Computed values

Within ωB97X-D3(BJ), the bimolecular oxidative-addition reaction between Co(CH₂CHCH₂)(CO)₂(g) and NH₃(g) producing CoH(CH₂CHCH₂)(NH₂)(CO)₂(g) (remark: a species has a lower, rearranged form) is found to have a N-H distance (broken bond, in the product) of 2.36 Å, a N-H Mayer bond order (broken bond, in the product) of 0.06, a Co-N distance (new bond in the product) of 1.96 Å, a Co-N Mayer bond order (new bond in the product) of 0.85, a Co-H distance (new bond in the product) of 1.47 Å and a Co-H Mayer bond order (new bond in the product) of 0.74.
Within ωB97X-D3(BJ), the reactant complex of the gas-phase oxidative addition Ru(tmm)(CO)2 + NH3 → RuH(NH2)(tmm)(CO)2 (singlet; tmm: trimethylenemethane) is found to have a N-H distance (bond that the reaction breaks) of 1.01 Å, a N-H Mayer bond order (bond that the reaction breaks) of 0.97, a Ru-N distance (bond that the reaction forms) of 2.21 Å, a Ru-N Mayer bond order (bond that the reaction forms) of 0.36, a Ru-H distance (bond that the reaction forms) of 2.72 Å and a Ru-H Mayer bond order (bond that the reaction forms) of 0.00.
Within ωB97X-D3(BJ), gaseous NHF (name: fluorohydridonitrogen) is found to have a N-H distance of 1.034 Å, a N-F distance of 1.359 Å and a F-N-H angle of 101 degrees.
the transition state of the gas-phase oxidative addition IrH(CO)3 + NH3 → IrH2(NH2)(CO)3 (singlet path) was studied in ωB97X-D3(BJ), where its N-H distance (breaking bond) equals 1.45 Å, its N-H Mayer bond order (breaking bond) equals 0.31, its Ir-N distance (forming bond) equals 2.16 Å, its Ir-N Mayer bond order (forming bond) equals 0.58, its Ir-H distance (forming bond) equals 1.66 Å and its Ir-H Mayer bond order (forming bond) equals 0.56.
Within ωB97X-D3(BJ), the reactant complex of the gas-phase oxidative addition Ru(cymene) + NH3 → RuH(cymene)(NH2) (triplet; cymene: p-cymene) is found to have a N-H distance (bond that the reaction breaks) of 1.01 Å, a N-H Mayer bond order (bond that the reaction breaks) of 0.98, a Ru-N distance (bond that the reaction forms) of 2.23 Å, a Ru-N Mayer bond order (bond that the reaction forms) of 0.32, a Ru-H distance (bond that the reaction forms) of 2.75 Å and a Ru-H Mayer bond order (bond that the reaction forms) of 0.00.
the gas-phase RhCl(CO) + NH₃ → RhH(NH₂)Cl(CO) oxidative addition transition state (singlet reaction channel) was studied in ωB97X-D3(BJ), where its N-H distance (breaking bond) equals 1.57 Å, its N-H Mayer bond order (breaking bond) equals 0.32, its Rh-N distance (forming bond) equals 2.01 Å, its Rh-N Mayer bond order (forming bond) equals 0.72, its Rh-H distance (forming bond) equals 1.55 Å and its Rh-H Mayer bond order (forming bond) equals 0.63.
the bimolecular oxidative-addition reaction between Ru(CO)₄(g) and NH₃(g) producing RuH(NH₂)(CO)₄(g) was studied in ωB97X-D3(BJ), where its N-H distance (broken bond, in the product) equals 2.58 Å, its N-H Mayer bond order (broken bond, in the product) equals 0.00, its Ru-N distance (new bond in the product) equals 2.11 Å, its Ru-N Mayer bond order (new bond in the product) equals 0.81, its Ru-H distance (new bond in the product) equals 1.62 Å and its Ru-H Mayer bond order (new bond in the product) equals 0.83.
Within ωB97X-D3(BJ), the bimolecular oxidative-addition reaction between PtCl₂(CO)₂(g) and NH₃(g) producing PtH(NH₂)Cl₂(CO)₂(g) is found to have a N-H distance (broken bond, in the product) of 2.49 Å, a N-H Mayer bond order (broken bond, in the product) of 0.03, a Pt-N distance (new bond in the product) of 2.00 Å, a Pt-N Mayer bond order (new bond in the product) of 0.89, a Pt-H distance (new bond in the product) of 1.53 Å and a Pt-H Mayer bond order (new bond in the product) of 0.86.
the gas-phase RhCl(PF₃) + NH₃ → RhH(NH₂)Cl(PF₃) oxidative addition transition state (on the S = 1 surface) was studied in ωB97X-D3(BJ), where its N-H distance (breaking bond) equals 1.59 Å, its N-H Mayer bond order (breaking bond) equals 0.35, its Rh-N distance (forming bond) equals 2.02 Å, its Rh-N Mayer bond order (forming bond) equals 0.64, its Rh-H distance (forming bond) equals 1.61 Å and its Rh-H Mayer bond order (forming bond) equals 0.62.
gaseous NH2 (name: amino radical) was studied in ωB97X-D3(BJ), where its N-H distance (center to ligand) equals 1.028 Å and its H-N-H angle equals 103 degrees.
Within ωB97X-D3(BJ), the bimolecular oxidative-addition reaction between Rh(CH₂CHCH₂)(CO)(g) and NH₃(g) producing RhH(CH₂CHCH₂)(NH₂)(CO)(g) is found to have a N-H distance (broken bond, in the product) of 2.65 Å, a N-H Mayer bond order (broken bond, in the product) of 0.06, a Rh-N distance (new bond in the product) of 1.97 Å, a Rh-N Mayer bond order (new bond in the product) of 0.94, a Rh-H distance (new bond in the product) of 1.51 Å and a Rh-H Mayer bond order (new bond in the product) of 0.92.
Within ωB97X-D3(BJ), the reactant complex of the gas-phase oxidative addition Pt(CH3)2(CO) + NH3 → PtH(CH3)2(NH2)(CO) (singlet) is found to have a N-H distance (bond that the reaction breaks) of 1.02 Å, a N-H Mayer bond order (bond that the reaction breaks) of 0.97, a Pt-N distance (bond that the reaction forms) of 2.20 Å, a Pt-N Mayer bond order (bond that the reaction forms) of 0.38, a Pt-H distance (bond that the reaction forms) of 2.69 Å and a Pt-H Mayer bond order (bond that the reaction forms) of 0.00.